{"compound": "monoclinic HfO2", "space_group": "P21/c", "system": "As on Hf's site, net spin 0 μB at charge +1 and 1 μB at charge 0", "method": "HSE", "remark": "one charge is never the lowest (negative U); such barriers missed their lab check, and real ones can be far lower", "Marcus capture barrier (electron capture at charge +1) [eV]": 0.07}
{"compound": "Si", "system": "substitutional N impurity, M_tot = 0 μ_B at q = +1, M_tot = 1 μ_B at q = 0", "method": "DD-r2SCAN", "remark": "other motions may carry the capture; the carrier changes its orbital on the way; such barriers missed their lab check, and real ones can be far lower", "Marcus capture barrier (electron capture at charge +1) [eV]": 0.13}